Computed values

## monoclinic HfO2 (space group P21/c), Ba on Hf's site next to a vacancy of O, on the O site with 3 Hf neighbours at a mean 2.08 Å, net spin 0 μB at charge -2 and 1 μB at charge -3
hybrid DFT (HSE06) results
remark: from an extrapolated curve; such barriers missed their lab check, and real ones can be far lower
Marcus-theory energy barrier to electron capture, initial charge -2: 0.15 eV

## thermal ALD of Cu on Cu(111) from [CuI]3, then AlH3(N(CH3)3), doses: 10 Pa for 2 s then 100 Pa for 10 s, with 5 s purges
a mean-field microkinetic model on optB88-vdW//rev-vdW-DF2 (worse than guessing on published processes) results
remark: this model missed its lab check; growth may be false or begin too cold, as the functionals may put it too far downhill; unlimited, CVD-like growth from an endless supply of gas, off the film's composition; the co-reactant alone keeps depositing its own metal
net growth per cycle (GPC) of Cu at 200 °C: 92 atoms/nm²
net growth per cycle (GPC) of Cu at 300 °C: 90 atoms/nm²
net growth per cycle (GPC) of Cu at 400 °C: 93 atoms/nm²